Calculated properties

## Nb2NiS4Se2 (No. 12)
r2SCAN+D3(BJ) results
length of lattice vector a: 12.09 angstrom
unit cell dimension b: 3.313 angstrom
lattice parameter c: 9.837 angstrom
mass density: 4.990 g/cm3
nearest-neighbor distance averaged over all atoms: 2.342 angstrom
average nearest-neighbor distance around Se (CN = 3): 2.518 angstrom

## La4BBrCl4 (C2/m), (100) surface, 8.6 Å film
r2SCAN+SOC results
computed band-gap energy: 0.00 eV

## GaCu2AgS4(010) (No. 31), 12.7 Å slab
r2SCAN results
surface energy γ: 0.52 J/m^2

## TaTi3C2N2 (No. 166)
SevenNet-l3i5 (machine-learned potential) results
formation enthalpy: -1.29 eV atom⁻¹

## AlGaHgS3Se (No. 1), neutral selenium antisite on the mercury site (Se_Hg), 35 atoms per supercell, pure elements as reference
HSE06 results
remark: doubtful: it includes the strain energy of another functional's geometry
formation energy E_f: 2.19 eV

## Zn6Au4Sr (No. 187), neutral zinc antisite on the gold site (Zn_Au) (8-fold site), 33-atom supercell
r2SCAN+D3(BJ)-ATM results
density of states within about 0.4 eV of the Fermi energy: 0.350 states/eV per atom

## Ir6YGe3Si (No. 187), neutral silicon antisite on the germanium site (Si_Ge), 33-atom supercell
HSE06 results
density of states within about 0.4 eV of the Fermi energy: 0.244 states/eV per atom

## InSb2Se3 (P-3m1), neutral Sb vacancy (3-fold site), 48-atom cell
MS1 results
maximum site-projected spin moment: 0.080 μ_B